First-principles data

crystal	system	theory	remark	result
H-free amorphous silicon oxycarbide with 9 at.% C (Si₄₂C₁₀O₆₄ model)	one Xe atom, energetically preferred site in one glass model, centered 3.56 Å from the nearest atom of the unperturbed network, closest approach Xe–O at 3.57 Å	r2SCAN+rVV10	not checked against measurements; the glass is a bond-switching model	solution energy (from the free gas, negative if bound) -0.39 eV; zero-point correction to the solution energy 0.01 eV
β-Si₃N₄	P-O pair (P_Si–O_N), charge +1, spin 1/2, on the N site with 3 Si at a mean 1.73 Å, about Cs symmetry, nucleus: N with 3 Si at 1.74 to 1.75 Å, 2.61 Å from the atom with the most spin	DD-PBE0 on HSE06 geometries	this charge is never the stable one	isotropic ¹⁴N hyperfine coupling a 4.97 MHz; axial ¹⁴N hyperfine coupling b (A∥ = a + 2b) 3.08 MHz; quadrupole coupling eQVzz/h of ¹⁴N -1.95 MHz; net spin on the atom (in its Voronoi cell) 0.059 electrons